DFT results

We ran r²SCAN on Mg₁₂RhCu₆ (space group Im3̄) and found that its formation enthalpy is -0.08 eV per atom.
When LiCuPa2S5 (space group Cmc21) is calculated with r²SCAN, the formation enthalpy is -1.58 eV per atom.
When La₈CoRh₂Pd (space group P2/m) is calculated with r²SCAN, the formation enthalpy is -0.41 eV per atom.
We ran r²SCAN on Zr₃Fe₈Zn (space group R3m) and found that its formation enthalpy is -0.13 eV per atom.